Simulation summary

r2SCAN+rVV10 predicts that the band of the Ti-F stretch of F bonded to Ti (6 modes per cell) on fluorinated anatase TiO2(001), with 4.7 terminal F per nm² (1.3 nm² cell) (remark: such values missed their lab check in r2SCAN+rVV10; the real surface's full reconstruction is left out) has a harmonic wavenumber (intensity-weighted mean) of 813 cm-1. ωB97X-D3(BJ) gives gaseous CuH⁻ (doublet, anion of: copper monohydride) a Cu-H distance of 1.574 Å. scalar-relativistic r2SCAN gives the Ti + Pd system (two neutral atoms in free space) (lowest electronic state found, spin-unrestricted) an expectation value of S² (1.2 Å apart) of 2.04, an expectation value of S² (1.3 Å apart) of 2.01, an expectation value of S² (1.4 Å apart) of 2.01, an expectation value of S² (1.5 Å apart) of 2.01, an expectation value of S² (1.6 Å apart) of 2.01 and an expectation value of S² (1.8 Å apart) of 2.02. RPBE on r2SCAN geometries gives Na substituted at the W position in non-crystalline W4N (mean over sites) (remark: not checked against measurements; a learned potential made the glass) a substitution energy (against bulk Na and bulk W) of 2.98 eV. PBE0-D3(BJ) gives the gas-phase reaction Ge(NH2)4 → Ge(NH2)3 + NH2 (remark: not checked against measurements) a bond dissociation enthalpy at 298 K of 353.7 kJ/mol and a reaction entropy at 298 K and 1 bar of 180 J/(mol K). r2SCAN-D4/SMD//B3LYP-D4 with no outer waters predicts that the reaction [Zr(OH)2(H2O)6]²⁺ + H3PO4 ⇌ [Zr(H2PO4)(OH)(H2O)6]²⁺ + H2O in aqueous solution (ligand, in any protonation state: phosphate) (remark: not checked against measurements, and ωB97M-V/SMD's mean absolute error on binding constants is 8.1 log units) has a log10 of the equilibrium constant at 25 °C of 5.9. LDA predicts that HfO2 in the tetragonal P42/nmc structure with Ba replacing 3.12% of the cations, charge-balanced by vacancies on 1.56% of the O sites (clamped to the polar phase's (111) plane at 0% biaxial strain, in its own lowest orientation, one quasi-random Hf31BaO63 cell) (remark: not checked against measurements; the tetragonal cell is distorted, and is tetragonal only on average) has a mean optical permittivity of 5.18. PBEsol gives polar orthorhombic Hf0.5Zr0.5O2 (space group 29) with cation-site Fe at 18.8% and compensating O vacancies on 4.69% of the O sublattice (stress-free, one quasi-random Hf13Zr13Fe6O61 cell, single domain, axis 1 the long one and 3 along the polarization as counted from fluorite) (remark: not checked against measurements; the gap is narrow, which makes responses unsure; an electronic state is unsure) an elastic constant C44 of 61 GPa, an elastic constant C55 of 62 GPa and an elastic constant C66 of 87 GPa. ωB97M-V without VV10//ωB97X-D3(BJ) gives gaseous RuCpMe(CO) (name: carbonyl(cyclopentadienyl)(methyl)ruthenium) a dipole moment of 2.58 D. harmonic transition-state theory on r2SCAN+rVV10//rev-vdW-DF2 gives the reaction SiFCH3* → SiCH3* + F* on Si-terminated MnP-type RhSi(011) (axes b < a < c) (remark: the same calculation in rev-vdW-DF2 missed its lab check on barriers) a log10 of the forward rate constant in s⁻¹ (200 °C) of 8.2, a log10 of the forward rate constant in s⁻¹ (300 °C) of 8.9, a log10 of the forward rate constant in s⁻¹ (400 °C) of 9.5 and a log10 of the backward rate constant in s⁻¹ (300 °C, per site at unit coverages) of 8.6. r2SCAN gives C trapped at a vacancy of Si in IrSi [Pnma] (C next to 4 Ir) a vibrational energy ħω of C in the fixed host (lowest of three modes) of 44 meV, a vibrational energy ħω of C in the fixed host (middle of three modes) of 60 meV and a vibrational energy ħω of C in the fixed host (highest of three modes) of 79 meV. r2SCAN+rVV10 predicts that Sr-Ta co-doped m-ZrO2 (P21/c), 3.12 cat% Sr and 6.25 cat% Ta (stress-free, one quasi-random Zr29Ta2SrO64 cell) has a monoclinic angle of 99.0 degrees and a volume per cation site of 35.07 Å³.